Computed values

DFT (LDA) gives tetragonal AlAgSiS₄ (I4̄, #82) an elastic Debye temperature θ_D of 312.3 K.